Mg4STe3 (P3m1); vdW-DF-cx; atomic volume: 31.1 Å^3/atom
WTiPt2 (Cmmm); GGA-PBEsol; formation energy from the elements: -0.61 eV atom⁻¹
Zn2NbGe (P4/mmm); GGA-PBEsol; c13: 118.8 GPa; c33: 146.1 GPa; c44: 69.59 GPa; VRH Poisson's ratio: 0.335; polycrystalline longitudinal sound velocity: 4.974 km s⁻¹; speed of sound (shear waves, polycrystal): 2.479 km s⁻¹
dimagnesium silicate (Mg2SiO4) (P-3m1), -2.25% uniaxial strain along [1-100]; r²SCAN; median optical transition energy E_med: 13.31 eV; energy difference ΔE with respect to the unstrained lattice: 2.841 meV/atom; longitudinal stress in uniaxial tension (+) or compression (−): -3.750 GPa
SnSr3H2 (Cmcm); r²SCAN; effective mass of electrons: 0.24 m_e
VTaP2O10 (P4mm), at 4 GPa; r²SCAN; photon energy at which the absorption coefficient reaches 10 μm⁻¹: 2.472 eV; power reflection coefficient at 589 nm: 18.42 %; 589 nm refractive index: 2.500; extinction coefficient at 589 nm: 0.093; 193 nm refractive index: 1.862; extinction coefficient at 193 nm: 1.179
C2HgN2Se2 (P2_1/c); r²SCAN+D3(BJ); atomic volume: 21.2 Å^3/atom
Al4Cu4La3 (I-43m), on the lattice of La3Cu4Sn4; GGA-PBEsol; density of states within about 0.4 eV of the Fermi energy: 0.543 states/eV per atom